{"formula": "BFe6GeSi", "sg": "P-6", "xc": "HSE06", "calculated band gap [eV]": 0.0}
{"formula": "Al6Ir5Rh", "sg": "Cmmm", "case": "(010) surface, film 6.3 angstroms in thickness", "xc": "MS0", "calculated band gap [eV]": 0.0}
{"formula": "Ca2I6Mn", "sg": "R-3", "case": "sheet, thickness of 2 layers", "xc": "HSE06", "calculated band gap [eV]": 4.2}
{"formula": "S2Sb", "sg": "C2/m", "case": "sheet, 1-layer", "xc": "HSE06+D3", "calculated band gap [eV]": 2.1}
{"formula": "Pb3S8Sn3Zn2", "sg": "Cm", "xc": "HSE06", "calculated band gap [eV]": 1.2}
{"formula": "BaBiCdPSr", "sg": "Cmc21", "case": "(100) surface, film 9.2 angstroms in thickness", "xc": "HSE06", "calculated band gap [eV]": 0.8}
{"formula": "InS4Se4Ta4", "sg": "F-43m", "case": "(001) surface, film 10.4 angstroms in thickness", "xc": "HSE06", "calculated band gap [eV]": 0.0}
{"formula": "NbCoTe2", "sg": "Cmce", "case": "sheet, 2 layers", "xc": "HISS", "calculated band gap [eV]": 0.0}
{"formula": "GaNiPtSc", "sg": "P63mc", "case": "(11-20) surface, film 10.4 angstroms in thickness", "xc": "HSE06", "calculated band gap [eV]": 0.0}
{"formula": "ordered SnS0.5Se1.5", "sg": "P2/m", "case": "sheet, 1-layer", "xc": "vdW-DF-C09", "calculated band gap [eV]": 0.9}
{"formula": "AlCuZn2", "case": "(100) film, ca. 9 Å thick, in the ordered crystal's own setting, outermost Al sites occupied by Au", "xc": "PBEsol+D3(BJ)", "calculated band gap [eV]": 0.0}
{"formula": "AlInTe3", "sg": "Cc", "case": "(010) surface, film 12.9 angstroms in thickness", "xc": "N12-SX", "calculated band gap [eV]": 1.4}